Q: What does rev-vdW-DF2 give for the reaction CH3CH* → CH3C* + H* on Si-terminated PtSi(011) (axes b < a < c) (remark: not checked against measurements; the surface itself rearranges)?
A: The reaction energy for separately adsorbed reactants and products is 0.31 eV.

Task: estimate the rev-vdW-DF2 result for NH₂(a) → NH(a) + H(a) on NiSi(111)-Ni/Si (remark: not checked against measurements).
Answer: reaction energy for separately adsorbed reactants and products -0.21 eV

Task: estimate the RPBE//rev-vdW-DF2 result for the dissociation of adsorbed HCOO into adsorbed CO₂ and H on Ru(0001) (remark: not checked against measurements).
Answer: reaction energy for separately adsorbed reactants and products 0.35 eV

Q: What does r²SCAN+rVV10//rev-vdW-DF2 give for the reaction Al(iPr-amd)(C2H5)* → Al(C2H5)* + iPr-amd* on Al-terminated θ-CuAl2(001) (iPr-amd: N,N'-diisopropylacetamidinate) (remark: this method puts whole depositions too far uphill)?
A: The reaction energy for separately adsorbed reactants and products is 0.04 eV.

Q: What does rev-vdW-DF2 give for the dissociation of adsorbed CH₂NCH₂ into adsorbed CH₂NCH and H on Cu(111) (remark: not checked against measurements)?
A: The reaction energy for separately adsorbed reactants and products is 0.62 eV.

Q: What does r²SCAN+rVV10//rev-vdW-DF2 give for the reaction SiH3OC(CH3)(CHC(CH3)(O))* → acac* + SiH3* on Si-terminated IrSi(011) (axes b < a < c) (acac: acetylacetonate) (remark: not checked against measurements; a lower, chelated state may have been missed)?
A: The reaction energy for separately adsorbed reactants and products is -1.55 eV.

Q: What does optB88-vdW//rev-vdW-DF2 give for the reaction CHCHCHCHCC* → CCHCHCHCC* + H* on Mo/N-terminated β-Mo2N(001) (remark: not checked against measurements)?
A: The reaction energy for separately adsorbed reactants and products is -0.16 eV.

Q: What does r²SCAN+rVV10 give for the reaction NH2* + aniline → NHPh* + NH3 (surface group's replacement) on amorphous Si3N4 with 4.3 NH2 and 4.3 NH per nm² (1.16 nm² cell) (remark: not checked against measurements; its edge-sharing tetrahedra may be unusually reactive; one patch of a glass that a learned potential made)?
A: The E_rxn (non-interacting reactants to non-interacting products) is -0.27 eV, the ΔE (separated reactants → adsorbed products, before desorption) is -0.79 eV and the desorption energy of the gas-phase product is 0.52 eV.

Q: What does optB88-vdW//r²SCAN+rVV10 give for the reaction MoO2Br2 → MoBr* + O* + O* + Br* (in which further bonds part too) on clean (110) facet of Mo (1.12 nm² of surface per supercell) (remark: not checked against measurements; other bonds change too)?
A: The adsorbed-product state energy with respect to the isolated reactants (with annealing of the surface) is -5.91 eV.

Task: estimate the HSE06-D3(BJ)//r²SCAN+rVV10 with a ωB97M-V cluster correction result for the etch step (*Si)GeF3 + F(g) → *Si• + GeF4(g) (F• breaking the last Ge-Si back bond, from the Ge side; once the site has reacted with 2 F2; Ge in place of the reacting Si atom) on Si(100)(2×1)-F, one F atop each dimer atom (periodic surface cell, 1.18 nm² in area) (remark: not checked against measurements; its electronic state is in doubt).
Answer: reaction energy before product desorption, relative to the separated reactants -3.20 eV and product desorption energy 0.45 eV

Task: estimate the r²SCAN+rVV10//rev-vdW-DF2 result for H atom transfer from adsorbed CH₃ to the Si-terminated TaSi₂(101̄2) surface, leaving CH₂* (remark: not checked against measurements; the surface itself rearranges).
Answer: reaction energy for separately adsorbed reactants and products 0.18 eV

Q: What does RPBE//r²SCAN+rVV10 give for the etch step *Rh + *O → RhO(g) (the Rh is an adatom, and takes O from the terrace) on Rh(111) with 1.0 O per nm² on its terrace (0.99 nm² cell) (remark: not checked against measurements; its electronic state is in doubt; r2SCAN+rVV10's magnetism here may be an artefact; the open-shell product is less sure)?
A: The ΔE_rxn (to separated products) is 3.27 eV and the product desorption energy is 3.06 eV.

Q: What does HSE06-D3(BJ)//r²SCAN+rVV10 give for the reaction [C2H3O2]* + Hf(MeCp)2Me(OMe) → Me* + [C2H3O2]Hf(MeCp)2(OMe) (Hf(MeCp)2Me(OMe) = methoxo(methyl)bis(methylcyclopentadienyl)hafnium) at a full inhibitor layer of acetic acid (bound by AcOH + OH* → C2H3O2* + H2O; 3.4 per nm²) on a-SiO₂ with a surface OH coverage of 4.1 per nm² (1.45 nm² of surface per supercell) (remark: not checked against measurements; one patch of a glass that a learned potential made; the separated products may be too high; the slab has a lower form)?
A: The reaction energy to the fully separated products, referenced to the separated reactants is -0.59 eV.

Q: What does optB88-vdW//rev-vdW-DF2 give for C₂H₆(a) → C₂H₅(a) + H(a) on TiN(100)-N/Ti (remark: not checked against measurements)?
A: The reaction energy for separately adsorbed reactants and products is 0.95 eV.

Task: estimate the r²SCAN+rVV10 result for the reaction Si-N + H2O → Si-OH + H-N of one molecule with one Si-N bond in a-SiBCN containing 8 at.% H (Si₂₈B₂₄N₅₄C₈H₁₀ cell) (single reaction site picked for a low TS: breaking bond 1.84 Å, first shell of attacked Si 4 N, first shell of leaving N 3 Si, angles to the bond at leaving atom 108° and 129°) (remark: this method missed its lab check on reaction energies; the glass is a bond-switching model; this glass's gap and easiest reactions may be those of defects).
Answer: energy of the product minus that of the free molecule plus the empty glass -2.16 eV

Task: estimate the rev-vdW-DF2 result for Al–Cl bond cleavage in adsorbed Al(N(CH₃)₂)Cl to give adsorbed Al(N(CH₃)₂) and Cl on Al/Co-terminated CoAl(110) (remark: this method puts whole depositions too far uphill).
Answer: reaction energy for separately adsorbed reactants and products 0.04 eV

Q: What does PBE0-D3(BJ) on r²SCAN+rVV10 geometries give for the reaction Al-N + HBr → Al-Br + H-N of one molecule with one Al-N bond in AlN (amorphous) (one site picked for a low TS, d(Al–N) = 1.86 Å, CN(attacked Al) = 4 N, CN(leaving N) = 4 Al, ∠Al–N–Al = 86°, 107°, 162° to the bond) (remark: the same calculation in r2SCAN+rVV10 missed its lab check on reaction energies; a learned potential made the glass; other bonds change too; the search is unsure in glasses with a metal; the molecule falls apart with no barrier; the attacked bond doesn't fully break)?
A: The energy of the product minus that of the free molecule plus the empty glass is -0.43 eV.

Task: estimate the optB88-vdW//rev-vdW-DF2 result for the reaction SiH2Cl* → SiHCl* + H* on Si-terminated Mo5Si3(110) (remark: not checked against measurements).
Answer: reaction energy for separately adsorbed reactants and products -0.06 eV

Q: What does r²SCAN on r²SCAN+rVV10 geometries give for the reaction Si-O + H2 → Si-H + H-O of one molecule with one Si-O bond in porous organosilicate glass (SiCOH) with two methyl groups to three Si (modelled as Si27C18O45H54) (at one 1.61 Å bond picked as typical, with the attacked Si bonded to 4 O, and the leaving O to 2 Si at an angle of 143° to the bond) (remark: the same calculation in r2SCAN+rVV10 missed its lab check on reaction energies; the glass is a bond-switching model)?
A: The energy of the product minus that of the free molecule plus the empty glass is 1.26 eV.

Task: estimate the rev-vdW-DF2 result for the reaction O2* → 2 O* on Mo/Si-terminated tetragonal MoSi2(110) (remark: not checked against measurements).
Answer: reaction energy for separately adsorbed reactants and products -4.07 eV

Task: estimate the optB88-vdW//rev-vdW-DF2 result for the reaction of adsorbed TiHI₃ with adsorbed H to form adsorbed TiI₃ and adsorbed H₂ on the Al-terminated (110) facet of Al₃Ti (remark: this method puts whole depositions too far uphill).
Answer: reaction energy for separately adsorbed reactants and products 0.51 eV

Q: What does optB88-vdW//r²SCAN+rVV10 give for the reaction CH3S* + H* → MeSH at a full inhibitor layer of methanethiol (bound by MeSH + OH* → CH3S* + H2O; 3.3 per nm²) on a-HfO₂ with a surface OH coverage of 6.7 per nm² (1.19 nm² of surface per supercell) (remark: r2SCAN+rVV10 missed its lab check on layers' densities and losses; one patch of a glass that a learned potential made)?
A: The reaction energy excluding product desorption is 0.71 eV, the reaction energy with products at infinite separation is 2.07 eV and the desorption energy of the gaseous by-product is 1.36 eV.

Task: estimate the rev-vdW-DF2 result for the decomposition of SiBrI₂* into SiBrI* and I* over Si/Ti-terminated TiSi₂(131) in the C54 phase (lattice constants ordered a < b < c) (remark: not checked against measurements; a bond is so stretched that an adsorbate may be little more than its pieces).
Answer: reaction energy for separately adsorbed reactants and products -1.16 eV

Q: What does r²SCAN+rVV10 give for the reaction Zr-O + H2O → Zr-OH + H-O of one molecule with one Zr-O bond in ZrSiO₄ (amorphous) (single reaction site picked for a low TS: breaking bond 2.07 Å, first shell of attacked Zr 5 O, first shell of leaving O 3 Zr, angles to the bond at leaving atom 99° and 155°) (remark: this method missed its lab check on reaction energies; a learned potential made the glass; other bonds change too; the search is unsure in glasses with a metal; the attacked bond doesn't fully break)?
A: The energy of the product minus that of the free molecule plus the empty glass is -1.25 eV.